First-principles data

| Crystal | Case | Theory | Remark | ⁷¹Ga NMR quadrupolar coupling parameter C_Q [MHz] |
|---|---|---|---|---|
| InGaZnO₄ in a low-density amorphous state at 5.53 g/cm³ | Ga atom (bonded to 4 O at 1.82 to 1.87 Å) (the higher in coupling of 2 such), defect-free, melt-quenched sample 8 | r²SCAN with semicore states | such values missed their lab check; a learned potential made the glass | 16.3 |
| Ga₂O₃ (amorphous) | Ga atom (bonded to 5 O; 2.51 Å from the defect) at interstitial H (charge +1; as a hydroxyl; nearest metals Ga at 2.4 Å, Ga at 2.5 Å, Ga at 2.7 Å, Ga at 3.1 Å and Ga at 3.3 Å) | LAK on r²SCAN geometries | such values missed their lab check; a learned potential made the glass; includes a lasting rearrangement of the glass | -13.7 |